First-principles data

Compound  Case  Functional  Remark  Result
bare rutile TiO2(110)  ordered monolayer of the thiol C11H24OS (R-SH → RS* + H*, R = 11-hydroxyundecyl, H* on a surface anion), 2.61 molecules per nm², 1 per cell  r²SCAN+rVV10 on rev-vdW-DF2 geometries  this kind of calculation missed its lab check; sensitive to the slab's thickness; such changes were mostly too negative  coating-induced vacuum level shift without band bending -1.31 eV
3C-GaP  Os on the Ga site, net spin 0 μB at charge +1 and 1 μB at charge 0  HISS  such barriers missed their lab check, and real ones can be far lower  Eb (Marcus), electron capture, q = +1 1.80 eV; classical hole capture barrier at charge 0 from the configuration coordinate diagram 1.11 eV; Marcus hole-capture barrier, q = 0 0.88 eV
clean RuAl(110) surface  ordered monolayer of C6H6O (R-OH → RO* + ½ H2, R = phenyl), 3.19 molecules per nm², 2 per cell  rev-vdW-DF2  this kind of calculation missed its lab check; r2SCAN+rVV10's magnetism here may be an artefact; a ring has leant over, and binds through its carbons  film thickness from the topmost atom of the uncoated substrate to the topmost atom of the monolayer, ignoring hydrogen 3.9 angstrom
Ni adatom on freestanding 1L-MoS2 (2H, biaxial strain ε = +2%)  -  r²SCAN+rVV10  not checked against measurements  binding energy of the free neutral atom to the sheet (positive if bound) 3.36 eV